Computed values

We ran AM05 on YLuCu2Te4 (No. 10) and found that its formation enthalpy is -0.84 eV/atom.
When Ba2Zn2PAsO (No. 8) is calculated with r2SCAN, the formation enthalpy is -1.41 eV/atom.
When V6Zn2N (No. 123) is calculated with r2SCAN, the formation enthalpy is -0.37 eV/atom.
We ran PBEsol on Sc3CuZn2CdSi2 (No. 38) and found that its formation enthalpy is -0.57 eV/atom.
When Sn6Ge7Pb3 (No. 6) is calculated with PBEsol, the formation enthalpy is 0.17 eV/atom.
When Ru4Pt3 (No. 44) is calculated with PET-OMat-S (machine-learned potential), the formation enthalpy is 0.03 eV/atom.
We ran rVV10 on C2N2O (No. 64) and found that its formation enthalpy is 0.40 eV/atom.
When Pb2FeMoO6 (No. 87) is calculated with WC (remark: doubtful: it includes the strain energy of another functional's geometry), the formation enthalpy is -1.61 eV/atom.
We ran vdW-DF2 on WMo2S2Te4 (P3m1) and found that its formation enthalpy is -0.29 eV/atom.
We ran OFR2 on TiZrW2C4 (No. 10) (remark: doubtful: it includes the strain energy of another functional's geometry) and found that its formation enthalpy is -0.53 eV/atom.
When Pb4HgS3Se2 (No. 107) is calculated with r2SCAN, the formation enthalpy is -0.54 eV/atom.
We ran rev-vdW-DF2 on TaW3Se8 (No. 187) and found that its formation enthalpy is -0.61 eV/atom.